- ZrSn2PtS8 [P3m1], uniaxially strained by +1% along [1-100]: r²SCAN+rVV10 avg. transverse strain εT -0.285 %
- Zr5BSn3 [P63/mcm], -1% uniaxial strain along [1-100]: r²SCAN avg. transverse strain εT 0.232 %
- Fe4Ni3 [I4/mmm], uniaxially strained by -1.2% along [001]: r²SCAN avg. transverse strain εT 0.439 %
- Ta4SnC2Se [P-6m2], uniaxially strained by +3% along [1-100]: r²SCAN avg. transverse strain εT -0.805 %
- V2Se [P4/nmm], uniaxially strained by +2.4% along [001]: r²SCAN+D3(BJ) avg. transverse strain εT -0.156 %
- BaSr2Ti3O9 [P-3m1], uniaxially strained by +2.4% along [11-20]: r²SCAN avg. transverse strain εT -0.522 %
- Cs2TlCl5 [I4mm], uniaxially strained by -1.5% along [110]: HSE avg. transverse strain εT 0.722 %
- Ru2CoNi2Al3 [R3m], +3% uniaxial strain along [1-100]: GGA-PBEsol avg. transverse strain εT -0.958 %